WC predicts that the zinc aluminum gallium oxide Zn3AlGaO6 (No. 6) (remark: doubtful: it includes the strain energy of another functional's geometry) has an energy of mixing ΔE_mix (reference states: Zn3Ga2O6 and Zn3Al2O6, both in space group R3m) of -0.095 meV per atom.